First-principles data

fluorinated (-111) face of monoclinic-phase HfO2 carrying 18.3 fluorine atoms per square nanometer, O atom (bonded to Mo) of intact adsorbed MoOCl4, adsorption density 0.76 nm⁻² by r²SCAN+rVV10 (remark: the surface is metastable, as it has a lower form) -> d_O-Mo 1.65 Å, vertical position with respect to the top non-H surface atom prior to adsorption 4.0 Å